Simulation summary

(11-20) In2AlAsSb2 surface (space group P3m1, trigonal), 6.7 Å slab
functional: PBE
computed E_gap: 0.42 eV

(111) cubic silver(I) oxide surface, 10.9 Å slab
functional: HSE06+D3(BJ)
computed E_gap: 1.47 eV
expt.: bulk Ag2O (Pn-3m): band gap 1.2 eV

dhcp Al (space group P63/mmc), (10-10) surface, 7.4 Å film
functional: r2SCAN
remark: doubtful: it includes the strain energy of another functional's geometry
surface energy γ: 0.92 J/m²
expt.: Al (Fm-3m): mean surface energy 1.14 J/m² (in ultra high vacuum or helium)

(110) silicon ditelluride surface (space group I-42d, tetragonal), 11.1 Å slab
functional: PBE0@PBE
computed Eg (direct): 2.304 eV

AlB2N2P (space group Imm2, orthorhombic)
functional: MACE-MPA-0 (machine-learned potential)
Hill-averaged shear modulus GH: 74.67 GPa
VRH-averaged elastic modulus E: 193.9 GPa
Poisson's ratio (Voigt–Reuss–Hill average): 0.298
longitudinal wave speed cL in a polycrystal: 9.008 km/s
shear sound speed (polycrystalline): 4.829 km/s
θD^el: 763.5 K

(110) cubic cadmium sulphide surface (space group F-43m, cubic), 12.4 Å slab
functional: PBE+D3
surface energy γ: 0.62 J/m²

YScInN3 (space group Imm2), (010) surface, 9.5 Å film
functional: PBEsol
IP: 3.77 eV

ordered PbTe0.5S0.25Se0.25 (space group Pmmm, orthorhombic)
functional: r2SCAN
computed E_gap: 0.36 eV

ordered MoSe0.5Te1.5 (space group P3m1, trigonal), bismuth substituting for tellurium (Bi_Te) (site 6 of 6), site fraction 1/18
functional: PBEsol
remark: doubtful
M_tot per cell: 0.198 μB
highest spin moment of any atom: 0.035 μB

InGa2P3 (space group Cm, monoclinic), -3.6% biaxial strain in the (11-20) plane ({110} of the parent cubic lattice)
functional: PBE
cell parameter a: 6.677 angstrom
b-axis length: 4.096 angstrom
c-axis lattice parameter: 9.479 angstrom

K4Na4AsPCl2 (space group Pm, monoclinic)
functional: PBEsol
compression modulus: 15 GPa

ordered GaTe0.5Se0.5 (space group P-6m2, hexagonal), neutral tellurium-on-selenium antisite defect (Te_Se), 32-atom simulation cell, with respect to the elemental phases
functional: PBE+D3(BJ)
energy of formation: 0.45 eV

(110) SnSeS surface (space group Imma, orthorhombic), 8.1 Å slab
functional: LDA
electron affinity: 5.48 eV

SnPtS4 (space group C2/m, monoclinic), nanosheet, number of layers: 2
functional: HSE06@PBE
IP: 6.71 eV

(110) Li2PtSb surface (space group F-43m, cubic), 13.5 Å slab
functional: r2SCAN
surface energy γ: 0.71 J/m²

ordered In0.25Ga0.5Al0.25Sb (space group Pmm2, orthorhombic), germanium substituting for antimony (Ge_Sb) (next to 2 Ga and 2 In), x_Ge = 25%
functional: PBEsol+D3(BJ)
computed E_LUMO − E_HOMO: 0.000 eV

YInCl2 (space group R3m, rhombohedral), nanosheet, thickness 1 layer
functional: PBE+D3(BJ)
N(E) within ~0.2 eV of EF: 0.959 states/eV per atom

Cs4Ba5Na3 (space group Amm2)
functional: MS2
N(E) within ~0.4 eV of EF: 1.271 states/eV per atom

CdAsO3, nanosheet
functional: PBE
electron affinity: 6.34 eV

aluminum arsenide, film with its surfaces parallel to the (001) planes, ca. 8 Å thick
functional: optB88-vdW
computed E_gap: 0.00 eV

thallium monoselenide (space group I4/mcm, tetragonal), arsenic substituting for selenium (As_Se), site fraction 1/16
functional: RPBE
computed E_LUMO − E_HOMO: 0.000 eV

SnSi3CGe3 (space group Cm, monoclinic)
functional: PBEsol
min. optical phonon freq. at Γ (imag. as negative): 86.85 1/cm

BeZnO2 (space group I-42d, tetragonal)
functional: HSE06@PBE
computed E_gap: 4.46 eV

(110) W2Mo5 surface (space group C2/m, monoclinic), 4.3 Å slab
functional: SevenNet-l3i5 (machine-learned potential)
surface energy γ: 2.98 J/m²

marcasite iron(II) disulfide, neutral iron vacancy defect (Vac_Fe), in the iron-rich limit, using a cell of 24 atoms
functional: WC
remark: doubtful: it includes the strain energy of another functional's geometry
energy of formation: 3.19 eV

SrCd, film with its surfaces parallel to the (110) planes, t ≈ 11 Å, outermost Sr atoms replaced with Ca
functional: PBEsol
mean NN distance: 3.246 angstrom
vertical distance between the top and bottom atoms: 8.160 angstrom
distance from a substituted site to the nearest host atom in the film: 3.191 angstrom

(110) β-tin surface, 10.5 Å slab
functional: PBE
workfunction: 4.18 eV
expt.: Sn (β, I41/amd): work function 4.5 eV (outgassed surface, photoelectric threshold)

ordered In0.5Ga0.5As0.75Sb0.25 (space group Pm, monoclinic), cadmium substituting for indium (Cd_In) (next to 3 As and 1 Sb), site fraction 1/8
functional: PBE
computed E_LUMO − E_HOMO: 0.000 eV

HfZrCN (space group R3m, rhombohedral)
functional: PBEsol
N(E) within ~0.4 eV of EF: 0.239 states/eV per atom

Al12P10SbAs (space group Amm2)
functional: PBE
mean atomic volume: 21.7 Å³ per atom

AgCd2CCl (space group Pm, monoclinic), nickel substituting for silver (Ni_Ag), site fraction 1/6
functional: LDA
M_tot per cell: 0.999 μB
highest spin moment of any atom: 0.638 μB

SrZrPd2Sb2 (space group R3m, rhombohedral)
functional: LDA
remark: doubtful: it includes the strain energy of another functional's geometry
heat of formation: -0.90 eV atom⁻¹